DFT results

formula & space group & method & shear modulus [GPa] & Young's modulus [GPa] \\
\hline
ordered LaY$_{2}$Ni$_{2}$CuSi$_{5}$Se$_{0.25}$S$_{0.75}$ & Fmm2, no. 42 & r2SCAN & 63 & 158 \\